LAK ΔSCF on r2SCAN geometries predicts that a-Ga-Zn-O (cation ratio Ga:Zn = 1:1) (free of defects) (remark: such values missed their lab check; a learned potential made the glass) has a change in the mean binding-energy difference O 1s less Zn 2p (relative to crystalline ZnO, highest of 8 quenched samples) of 0.06 eV and a scatter (1σ) of the change in the mean binding-energy difference O 1s less Zn 2p (over 8 quenched samples) of 0.1 eV.

DD-PBE0 on HSE06 geometries predicts that Zn on Ga's site next to a vacancy of As in zinc-blende GaAs in F-43m (charge +1, spin 1/2, about Cs symmetry, nucleus: Ga with 3 As at 2.45 to 2.46 Å, with the most spin) (remark: this charge is never the stable one; the isotropic part lacks core polarization) has an isotropic ⁶⁹Ga hyperfine coupling a of 701 MHz and an axial ⁶⁹Ga hyperfine coupling b (A∥ = a + 2b) of 64.7 MHz.

harmonic transition-state theory on RPBE//rev-vdW-DF2 gives AlFI(ads) → AlI(ads) + F(ads) on Al-terminated NiAl(100) a log10 of the forward rate constant in s⁻¹ (200 °C) of 7.8, a log10 of the forward rate constant in s⁻¹ (300 °C) of 8.6, a log10 of the forward rate constant in s⁻¹ (400 °C) of 9.1 and a log10 of the backward rate constant in s⁻¹ (300 °C, per site at unit coverages) of 3.0.

transition-state theory on r2SCAN+rVV10 predicts that the reaction Si-H + NH3 → Si-NH2 + H2 of one molecule with one Si-H bond in hydrogenated amorphous silicon (a-Si:H) containing 10% hydrogen (H$_{12}$Si$_{108}$ supercell) (Si–H bond of 1.51 Å selected to give a low product energy, with 1 H and 3 Si around the attacked Si and 1 Si on the leaving H) (remark: not checked against measurements; a learned potential made the glass; some cells of the glass have a lower form; may be several orders of magnitude too high; the highest of 2 saddles; no tunnelling or back reaction) has a log10 of the rate per bond in s⁻¹ (in equilibrium with the gas at 1 bar, 25 °C) of -6.8.

PBEsol ΔSCF on r2SCAN+rVV10 geometries gives a C atom (bonded to 2 H and C, and to Hf of the surface) of intact adsorbed C2H4 on fluorinated monoclinic HfO2(001), with 7.6 bridging F per nm² (coverage 0.95 per nm²) (remark: not checked against measurements; one of several forms of this termination; the surface is metastable, as it has a lower form) a core-level C 1s binding-energy shift (relative to C bonded to 2 H and C in gaseous C2H4) of -0.37 eV.

r2SCAN predicts that a Ga atom (bonded to 4 O; 3.15 Å from the defect) at interstitial H (charge -1; as H on metal; nearest metals Zn at 1.8 Å, In at 1.9 Å, Ga at 2.6 Å, Ga at 3.0 Å and In at 3.0 Å) in amorphous 3:2:1 indium-gallium-zinc oxide (remark: such values missed their lab check; a learned potential made the glass; usually not the lowest form at this charge) has a quadrupole coupling C_Q of ⁷¹Ga of -11.6 MHz and a field-gradient asymmetry η of 0.79.

PBEsol ΔSCF on r2SCAN+rVV10 geometries predicts that a surface O atom (bonded to 2 Al; accepting an H bond from N; 1.0 Å below the adsorbate-free surface's top heavy atom) beside reacted Ta(NtBu)(NEt2)3 (turned into C16H41N4Ta (with H2 from the slab, on O)) on amorphous Al$_{2}$O$_{3}$ with 7.2 OH groups/nm² (0.45 nm⁻² coverage) (remark: its lab check passed, but had no case like this; one small patch, and a learned potential made the glass; the surface is metastable, as it has a lower form; other products may be lower) has a core-level O 1s binding energy (from the vacuum level of the adsorbate-free surface, calibrated to one measured line) of 534.57 eV and a core-level O 1s binding-energy shift (relative to the substrate's own line) of -1.47 eV.

ωB97M-V//ωB97X-D3(BJ) predicts that the gas-phase abstraction Ni(tmeda)Cl2 + NH2 → Ni(CH3N(CH3)CH2CHN(CH3)CH3)Cl2 + NH3 (tmeda: tetramethylethylenediamine) (remark: this method missed its lab check on activation energies; spin-contaminated) has an activation enthalpy at 298 K (from separated reactants, doublet path) of 104.8 kJ/mol.

PBEsol on r2SCAN geometries gives vacancy-mediated migration of Cd in palladium silicide (Pd$_{2}$Si) in #189 (substitutional on the Pd site, paired with V_Pd) (remark: the same calculation in r2SCAN missed its lab check) an activation energy of diffusion at a fixed vacancy concentration of 1.30 eV.

transition-state theory on RPBE//r2SCAN+rVV10 gives the reaction O-InEt2* + O3 → O-InEt(OOOEt)* (oxidant's insertion; following O-H* + InEt3 → O-InEt2* + C2H6; the grafted In is bonded to one O and one OH of the surface) on hydroxylated α-cristobalite SiO$_{2}$(101) with 4.9 single silanols per nm² (periodic surface cell, 1.63 nm²) (remark: not checked against measurements; an electron probably moves on adsorption; its electronic state is in doubt; one determinant describes ozone poorly; the surface has already gained unpaired spins) a log10 of the rate constant of crossing the barrier in s⁻¹ (from the adsorbed state, 100 °C) of 10.4, a log10 of the rate constant of crossing the barrier in s⁻¹ (from the adsorbed state, 200 °C) of 10.8, a log10 of the rate constant of crossing the barrier in s⁻¹ (from the adsorbed state, 300 °C) of 11.0 and a log10 of the rate constant of crossing the barrier in s⁻¹ (from the adsorbed state, 400 °C) of 11.2.

PBEsol predicts that a 5-atom Ta cluster on monolayer MoSe2 (lowest form found, unreacted with the surface) (remark: the same calculation in r2SCAN+rVV10 missed its lab check; a larger cell may hold a lower, longer shape; rests on an intact structure that is metastable against reacting with the surface) has a binding energy per atom against isolated adatoms (positive if bound) of 3.13 eV, an energy per atom relative to the bulk metal of 2.96 eV, a binding energy per atom against free atoms (positive if bound) of 5.97 eV and an energy to split into adsorbed clusters of 3 and 2 atoms of 5.54 eV.

HISS gives C incorporated on the N sublattice adjacent to a vacancy on the N sublattice in β-silicon nitride (at N sites with 3 Si neighbors (average 1.73 Å) and 3 Si neighbors (average 1.74 Å), spin moment 0 μB in the 0 charge state and 1 μB in the -1 charge state) (remark: one vibration describes it poorly; such values missed their lab check) a Huang Rhys factor (charge 0, from the geometry of charge -1) of 45, an effective phonon energy (charge 0, along the 0/-1 configuration coordinate) of 25 meV, a Huang Rhys factor (charge -1, from the geometry of charge 0) of 47, an effective phonon energy (charge -1, along the 0/-1 configuration coordinate) of 34 meV, an emission width at 0 K (electron capture at charge 0) of 0.55 eV and an emission width at 0 K (hole capture at charge -1) of 0.47 eV.